{"compound": "LiInTi2O6", "space_group": "Pmc21", "system": "wavelength: 589", "method": "HSE06 with independent particles", "linear absorption coefficient at a wavelength of 589 nm from HSE06 hybrid-functional bands [per μm]": 0, "ε_∞ (HSE06-IPA)": 4.56, "HSE06 Abbe number": 24.9}